DFT results

## Ru(0001), with a quarter layer of O in hcp hollows (2×2), surface Ru atom (bonded to 9 Ru, and to 2 C of the adsorbate; 1.1 Å below the adsorbate-free surface's top heavy atom) beside intact adsorbed thiophene, coverage 0.99 per nm²
PBEsol ΔSCF on r2SCAN+rVV10 geometries results
remark: its lab check passed, but had no case like this; partly dissociated, with a bond stretched by over 18%; a bond of the surface opens
EB(Ru 3d5/2) (EF = 0, calibrated to one experimental line): 279.89 eV
Ru 3d5/2 chemical shift referenced to the substrate's own Ru 3d5/2 line: -0.10 eV